InGaZnO4 (amorphous, low density, 5.24 g/cm³), H atom (neighbours Zn at 1.54 Å (which has 3 O), In at 2.31 Å (6 O); nearest O at 2.47 and 2.55 Å) at an O vacancy holding one H (charge 0; as H on metal; the missing O was bonded to 2 In and 1 Zn; nearest metals In at 1.8 Å, In at 1.9 Å, Zn at 2.2 Å, Zn at 2.5 Å and In at 3.5 Å) by LAK on r2SCAN geometries (remark: a learned potential made the glass; this form is never the stable one in HSE06) -> site-projected s spin magnetisation (PAW sphere) 0.002 electrons
molybdenum (Mo) (space group Im-3m), relaxed [100] tensile loading at a fixed hydrostatic pressure of −2 GPa, stress and strain measured from equilibrium at that pressure by r2SCAN -> d_min(Mo–Mo) at peak stress (neighbor pairs of the unstrained lattice) 2.8 Å, maximum Mo-Mo distance at maximum stress among pairs that are neighbors at zero strain 3.55 Å